Ru solute at the Σ13(320)[001] symmetric tilt grain boundary of fcc Cu, solute in place of Cu, solute density per area 1.45 nm⁻² by r²SCAN + Landauer transport (remark: this method missed its lab check on pure metals' clean boundaries; what a magnetic solute adds depends strongly on the functional; the functionals differ on the solute's moment; may not be converged) -> RA_↑ 0.433 fΩ m², specific resistance, ↓ spin channel only 0.745 fΩ m²